Simulation summary

At the DFT-r2SCAN level, tetragonal MoSb2V5 (P-4m2, #115) shows a volume-normalized absorption cross section of a small nanosphere in water (400–700 nm) of 9.7 μm²/μm³ and a volume-normalized absorption cross section of a small nanosphere in water (700–1350 nm) of 3.0 μm²/μm³.
At the DFT-r2SCAN level, monoclinic Mn2Na3NpS6 (C2/m, #12) shows a DOS at the Fermi level (SOC included) of 0.39 per eV per atom.
At the DFT-r2SCAN level, MgGeF6 (R-3) shows a bulk modulus divided by modulus of rigidity of 0.77, a longitudinal speed of sound of 4.77 km s⁻¹, a transverse speed of sound of 3.29 km s⁻¹, an average sound velocity of 3.58 km s⁻¹, a Debye temperature of 467 K and an amorphous limit of the lattice thermal conductivity of 1.2 W/m-K.
According to DFT-r2SCAN, hexagonal AgNdSn (P63mc, #186) has a DOS at E_F of 0.13 per eV per atom.
According to DFT-r2SCAN, cubic CaK4Np3O12 (Im-3m, #229) has a magnetic moment of 0.0 μB per atom.
According to DFT-r2SCAN, monoclinic Ge2O7SrZr (C2, #5) has a single-crystal elastic constant C44 of 65.3 GPa, a single-crystal elastic constant C55 of 76.8 GPa, a single-crystal elastic constant C66 of 47.5 GPa, a single-crystal elastic constant C15 of -3.9 GPa, a single-crystal elastic constant C25 of 39.5 GPa and a single-crystal elastic constant C35 of 23.3 GPa.
According to r2SCAN+rVV10, tetragonal Ba5O2Sb2 (P4/mmm, #123) has a density-of-states mass of conduction electrons of 0.30 m_0, a conduction-band effective DOS at 300 K of 4.1e+18 per cm³, an energy offset of the second conduction band from the first of 0.54 eV, an effective mass of holes of 0.34 m_0, a m_h* (DOS) of 0.58 m_0 and an effective density of states for holes at T = 300 K of 1.1e+19 per cm³.
At the r2SCAN with spin–orbit coupling level, monoclinic Ge2KLuO6 (C2/c, #15) shows a valence-band spin splitting of 0.00 meV, a linear spin-splitting coefficient for holes of 0.00 eV Å, a conduction-electron spin splitting of 0.00 meV and a spin-splitting coefficient α for conduction electrons of 0.00 eV Å.
At the DFT-r2SCAN level, Ta5Zn (P4/mmm) shows a formation enthalpy of 0.0 eV atom⁻¹.
According to DFT-r2SCAN, tetragonal HfMoNiTi (P4mm, #99) (remark: metallic, and in good metals electrons carry most of the heat) has an electronic thermal conductivity κ_e at 300 K estimated using the Wiedemann-Franz law of 27 W/m-K, a bulk modulus divided by modulus of rigidity of 3.08, a longitudinal speed of sound of 4.85 km s⁻¹, a transverse speed of sound of 2.31 km s⁻¹, an average sound velocity of 2.60 km s⁻¹, a Debye temperature of 308 K and an amorphous limit of the lattice thermal conductivity of 0.84 W/m-K.
According to DFT-r2SCAN, brannerite-type CuO6V2 (C2/m, #12) (remark: elastically unstable) has a single-crystal elastic constant C46 of -66.0 GPa.
According to r2SCAN with spin–orbit coupling, monoclinic F10Se2Sr (C2/c, #15) has a valence-band spin splitting of 0.00 meV, a linear spin-splitting coefficient for holes of 0.00 eV Å, a conduction-electron spin splitting of 0.00 meV and a spin-splitting coefficient α for conduction electrons of 0.00 eV Å.
At the DFT-HSE06 level, C18H16N4O2S (P1) shows a calculated E_g^dir of 4.03 eV and a calculated energy gap including spin-orbit interaction of 3.98 eV.
At the r2SCAN+rVV10 level, Li3IBr2 (Cc) shows an E(VB) − E(VB−1) of 0.10 eV.
At the DFT-r2SCAN level, hexagonal Ga3PdPtRhSc3 (P-6, #174) shows a G-modulus of 40.8 GPa, a tensile modulus of 110 GPa, a Poisson ratio of 0.35, a ρ of 8.14 g/cm3, an incompressibility K of 118 GPa and a universal anisotropy of 1.3.
At the DFT-r2SCAN level, monoclinic H4PtTl (C2/c, #15) shows an imaginary part of the interband dielectric function at 3 eV of 4.5 and an imaginary part of the interband dielectric function at 5 eV of 5.6.
According to DFT-r2SCAN, InOF (P41212) has an electron band mass of 0.31 m_0.
According to DFT-r2SCAN, tetragonal Al2Cu2IrNiTi2 (P-4m2, #115) has a bare plasma frequency ω_pl of 3.18 eV, an rms electron group velocity at E_F of 2.84 ×10⁵ m/s, a resistivity–mean free path product (ρλ) of 14.3 ×10⁻¹⁶ Ω m², a min. plasma freq. of 3.07 eV, a maximum plasma frequency of 3.40 eV and a ρ × λ (best axis) of 13.1 ×10⁻¹⁶ Ω m².
At the DFT-r2SCAN level, tetragonal Al3Ni4V (P4/mmm, #123) shows a magnitude of e²qQ/h at the Ni site of 2.73 MHz and a highest NQR transition frequency for Ni of 1.53 MHz.
According to DFT-r2SCAN, Sc3CuAl3Ge2 (P-62m) has a partial DOS of Sc 3d states at E_F per eV and Sc atom of 0.73, a partial DOS of Cu 3d states at E_F per eV and Cu atom of 0.14, a partial DOS of Al 3p states at E_F per eV and Al atom of 0.21, a partial DOS of Ge 4s states at E_F per eV and Ge atom of 0.020 and a partial DOS of Ge 4p states at E_F per eV and Ge atom of 0.22.
According to DFT-r2SCAN, tetragonal MgRh3Zr2 (P4/mmm, #123) has an average volume of magnesium atoms by Bader partitioning of 5.7 Å^3, an average volume of zirconium atoms by Bader partitioning of 13.0 Å^3 and an average volume of rhodium atoms by Bader partitioning of 23.3 Å^3.
According to DFT-r2SCAN, cubic Ba4O12Sn3Sr (Im-3m, #229) has a calculated energy gap including spin-orbit interaction of 0.00 eV.
At the r2SCAN+rVV10 level, Sr4As2N (I4/mmm) shows a bare Drude plasma energy of 2.19 eV, a smallest principal Drude plasma energy ħω_p of 1.38 eV, a lowest bulk plasmon energy of 1.22 eV, a width of the transparency window above the plasmon of 0.00 eV, a solar absorptance at zero transmittance of 73 % and a luminous transmittance of a 10 nm thick film of 84 %.
According to DFT-r2SCAN, monoclinic Ba3Ga4Mg7 (C2/m, #12) has a worst-axis ρ_0λ of 37.4 ×10⁻¹⁶ Ω m².
At the r2SCAN+rVV10 level, Ca3LaAs3 (P213) shows a G-modulus of 32.6 GPa, a tensile modulus of 81.3 GPa, a Poisson ratio of 0.24, a ρ of 4.40 g/cm3, an incompressibility K of 53.1 GPa and a universal anisotropy of 0.27.
At the DFT-r2SCAN level, tetragonal CaCoPdSi2 (I-4m2, #119) shows a bulk modulus B of 110 GPa.
According to DFT-r2SCAN, Sc8C3NS3 (R-3m) has a number of electrons in occupied 3p states per S atom of 4.8 and a sulfur 3p band centre (filled states only, Fermi level at zero) of -4.74 eV.
According to DFT-r2SCAN, monoclinic C4HfTa5 (C2/m, #12) has an average net Bader charge per Hf atom of 1.98 e, an average net Bader charge per Ta atom of 1.24 e and an average net Bader charge per C atom of -2.05 e.
At the DFT-r2SCAN level, monoclinic Ga3Sc5 (C2/m, #12) shows a ρ of 4.31 g/cm3.
At the DFT-r2SCAN level, monoclinic Au2CoLa4 (C2/m, #12) (remark: metallic, and in good metals electrons carry most of the heat) shows a bulk modulus divided by modulus of rigidity of 3.88, a longitudinal speed of sound of 2.74 km s⁻¹, a transverse speed of sound of 1.20 km s⁻¹, an average sound velocity of 1.35 km s⁻¹, a Debye temperature of 131 K and an amorphous limit of the lattice thermal conductivity of 0.30 W/m-K.
According to DFT-r2SCAN, orthorhombic Ga4LaSc3 (Pmma, #51) has a reflectance at a wavelength of 450 nm of 58 %, a reflectance at a wavelength of 550 nm of 57 %, a reflectance at a wavelength of 633 nm of 56 % and a reflectance at a wavelength of 650 nm of 57 %.
At the DFT-r2SCAN level, rhombohedral Hf3Pt4 (R-3, #148) shows a reflectance at a wavelength of 450 nm of 43 %, a reflectance at a wavelength of 550 nm of 51 %, a reflectance at a wavelength of 633 nm of 52 % and a reflectance at a wavelength of 650 nm of 52 %.